Simulation summary

formula	system	method	remark	thermochemical threshold energy at 0 K [eV]
gas-phase dissociative ionization e⁻ + RuCpEt → RuEt⁺ (rearranged) + Cp + 2 e⁻	-	CCSD(T)//ωB97X-D3(BJ)	not checked against measurements; some of this molecule's thresholds have a large triples correction	11.30
gas-phase dissociative ionization e⁻ + V(SiMe3)Cl3 → V(SiMe3)Cl2 + Cl⁺ + 2 e⁻	-	B2GP-PLYP-D3(BJ)//ωB97X-D3(BJ)	not checked against measurements; spin-contaminated	16.51
gas-phase dissociative ionization e⁻ + W(vtms)(CO)4 → W(vtms)(CO)3⁺ + CO + 2 e⁻	vtms: vinyltrimethylsilane	B2GP-PLYP-D3(BJ)//ωB97X-D3(BJ)	not checked against measurements	8.83
gas-phase dissociative ionization e⁻ + CoCp(NCMe) → Co(NCMe) + Cp⁺ + 2 e⁻	NCMe: acetonitrile	ωB97M-V//ωB97X-D3(BJ)	not checked against measurements; a ground state's spin is unsure; spin-contaminated	12.08
the gas-phase dissociative ionization e⁻ + Sc(SMe)3 → Sc(SMe)2 + SMe⁺ (rearranged) + 2 e⁻	-	CCSD(T)//ωB97X-D3(BJ)	not checked against measurements	11.83
gas-phase dissociative electron attachment e⁻ + Cu(nacnac)(CNMe) → Cu(nacnac) + CNMe⁻ (as loosely held pieces)	CNMe: methyl isocyanide, nacnac: N,N'-dimethyl-2,4-pentanediiminato	r2SCAN-D4//ωB97X-D3(BJ)	not checked against measurements	1.94
the gas-phase dissociative ionization e⁻ + AsH(NEt2)2 → As(NEt2)2 + H⁺ + 2 e⁻	-	r2SCAN-D4//ωB97X-D3(BJ)	not checked against measurements	16.30
gas-phase dissociative electron attachment e⁻ + SiI(NMe2)2 → SiI(NMe2)⁻ + NMe2	-	CCSD(T)//ωB97X-D3(BJ)	not checked against measurements	1.35